Calculated properties

Task: estimate the HSE06 (relaxed in HSE06) result for oxygen interstitial in low-density a-InGaZnO₄ with a density of 4.75 g cm⁻³ (peroxo site, q = 0 geometry: d(O–Ga) = 1.91 Å, d(O–Zn) = 2.03 Å, d(O′–Ga) = 1.89 Å, d(O′–Zn) = 2.20 Å) (remark: a learned potential made the glass; not checked against measurements, and a related check on crystals missed; one site in one model; a lower form of another sort isn't counted).
Answer: transition level below conduction band (0/-1) 0.57 eV, transition level below conduction band (-1/-2) 1.47 eV, transition level above valence band (0/-1) 2.20 eV and transition level above valence band (-1/-2) 1.29 eV

Task: estimate the DFT (r2SCAN) result for fluorine substituting for oxygen in amorphous indium gallium oxide with In:Ga = 2:1 (O site with d(O–Ga) = 1.90 Å and d(O–In) = 2.03, 2.18 Å in the defect-free cell) (remark: a learned potential made the glass; not checked against measurements; one site in one model; in a larger cell the conduction band may take its electrons; includes a lasting rearrangement of the glass).
Answer: transition level below conduction band (+1/-1) -1.05 eV

Task: estimate the DD-PBE0 result for oxygen interstitial defect in a-In-Ga-O, In/Ga = 3/1 (at a site where it rests at charge 0 as a peroxide ion, with O bonded to In at 2.12 Å, In at 2.13 Å, In at 2.63 Å, and O bonded to In at 2.16 Å, In at 2.41 Å, In at 2.54 Å) (remark: a learned potential made the glass; not checked against measurements, and a related check on crystals missed; one site in one model).
Answer: transition level below conduction band (0/-2) 0.84 eV and transition level above valence band (0/-2) 2.11 eV

Task: estimate the DD-PBE0 result for nitrogen substituting for oxygen in amorphous gallium zinc oxide with Ga:Zn = 1:5 (per-site values, averaged) (remark: a learned potential made the glass; not checked against measurements, and a related check on crystals missed).
Answer: transition level below conduction band (+1/-1) 1.55 eV and transition level above valence band (+1/-1) 2.04 eV

Q: What does HSE06 (relaxed in HSE06) give for a molecule of O₂ occupying an interstice in an amorphous oxide of In and Ga in the atomic ratio 1:2 (void-adjacent site whose q = 0 configuration is triplet O₂ with neither O metal-bound) (remark: a learned potential made the glass; not checked against measurements, and a related check on crystals missed; one site in one model)?
A: The transition level below conduction band (0/-1) is 1.17 eV.

Task: estimate the HSE06 (relaxed in HSE06) result for an H at an O vacancy site in amorphous In Zn oxide with In and Zn in the atomic ratio 1:2 (per-site values, averaged) (remark: a learned potential made the glass; not checked against measurements; the RPA puts such levels lower in energy; some of its traps are shallow in r2SCAN, and may ionise in a larger cell).
Answer: transition level below conduction band (+1/-1) -0.95 eV and transition level below conduction band (+1/-1, after any downhill hop at each charge) -0.99 eV

Task: estimate the HISS result for self-trapped holes (a peroxide at charge +2) in amorphous Ga2O3 (on atoms within a few Å of an O site at the top of the valence band, originally bonded to Ga at 1.78 Å, Ga at 1.78 Å) (remark: a learned potential made the glass; not checked against measurements, and a related check on crystals missed; one site in one model).
Answer: transition level below conduction band (+2/0) 3.10 eV and transition level above valence band (+2/0) 1.62 eV

Task: estimate the hybrid DFT (HSE06) result for nitrogen substituting for oxygen in amorphous indium gallium zinc oxide (In:Ga:Zn = 2:2:1) (on a host O site, original nearest neighbours Ga (1.83 Å), Ga (1.99 Å) and In (2.14 Å)) (remark: a learned potential made the glass; not checked against measurements, and a related check on crystals missed; a single hole may be bound too weakly; one site in one model).
Answer: transition level below conduction band (+1/0) 1.28 eV, transition level below conduction band (0/-1) 0.59 eV, transition level above valence band (+1/0) 1.12 eV and transition level above valence band (0/-1) 1.81 eV

Q: What does HISS give for nitrogen substituting for oxygen in amorphous indium zinc oxide with In:Zn = 1:3 (O site originally coordinated by four Zn atoms at 1.96, 1.96, 2.00 and 2.05 Å) (remark: a learned potential made the glass; not checked against measurements, and a related check on crystals missed; a single hole may be bound too weakly; one site in one model)?
A: The transition level below conduction band (+1/0) is 1.63 eV, the transition level below conduction band (0/-1) is 1.19 eV, the transition level above valence band (+1/0) is 1.39 eV and the transition level above valence band (0/-1) is 1.83 eV.

Task: estimate the HISS result for nitrogen substituting for oxygen in amorphous indium gallium zinc oxide (In:Ga:Zn = 3:2:1) (O site with d(O–Zn) = 2.01 Å and d(O–In) = 2.04, 2.10 Å in the defect-free cell) (remark: a learned potential made the glass; not checked against measurements, and a related check on crystals missed; one site in one model).
Answer: transition level below conduction band (+1/-1) 1.22 eV and transition level above valence band (+1/-1) 1.85 eV

Task: estimate the DD-PBE0 result for N on O's site in amorphous In-Ga-Zn oxide (In:Ga:Zn = 3:1:2) (at an O site originally bonded to In at 2.10 Å, In at 2.18 Å, In at 2.21 Å, In at 2.27 Å) (remark: a learned potential made the glass; not checked against measurements, and a related check on crystals missed; one site in one model; includes a lasting rearrangement of the glass).
Answer: transition level below conduction band (+1/-1) 1.01 eV and transition level above valence band (+1/-1) 2.01 eV

Q: What does DD-PBE0 give for chlorine substituting for oxygen in amorphous indium gallium zinc oxide (In:Ga:Zn = 2:1:1) (on a host O site, original nearest neighbours Ga (1.83 Å), Ga (1.84 Å) and Zn (2.03 Å)) (remark: a learned potential made the glass; not checked against measurements; one site in one model)?
A: The transition level below conduction band (+1/-1) is -0.48 eV.

Task: estimate the HSE06 (relaxed in HSE06) result for nitrogen substituting for oxygen in amorphous indium gallium oxide with In:Ga = 1:1 (on a host O site, original nearest neighbours Ga (1.84 Å), Ga (1.84 Å) and In (2.18 Å)) (remark: a learned potential made the glass; not checked against measurements, and a related check on crystals missed; one site in one model; includes a lasting rearrangement of the glass).
Answer: transition level below conduction band (+1/0) 0.39 eV, transition level above valence band (+1/-1) 2.43 eV and transition level above valence band (+1/0) 2.45 eV

Task: estimate the hybrid DFT (HSE06) result for substitutional F at the O site in amorphous In₂O₃ (per-site values, averaged) (remark: a learned potential made the glass; not checked against measurements; some sites trap no further electrons; some of its traps are shallow in r2SCAN, and may ionise in a larger cell).
Answer: transition level below conduction band (+1/-1) -1.19 eV

Task: estimate the HSE06 (relaxed in HSE06) result for nitrogen substituting for oxygen in amorphous indium gallium zinc oxide (In:Ga:Zn = 1:2:1) (oxygen position formerly bound to gallium (1.84 Å), zinc (1.92 Å) and indium (2.10 Å)) (remark: a learned potential made the glass; not checked against measurements, and a related check on crystals missed; one site in one model).
Answer: transition level below conduction band (+1/0) 1.65 eV and transition level above valence band (+1/0) 1.19 eV

Task: estimate the DFT (r2SCAN) result for a molecule of O₂ occupying an interstice in an amorphous oxide of In and Zn in the atomic ratio 1:1 (at a site beside a void where it rests at charge 0 as a triplet O2 molecule, with O bonded to In at 2.60 Å, and O bonded to Zn at 2.29 Å, Zn at 2.40 Å) (remark: a learned potential made the glass; not checked against measurements, and a related check on crystals missed; one site in one model; in a larger cell the conduction band may take its electrons).
Answer: transition level below conduction band (0/-2) 0.12 eV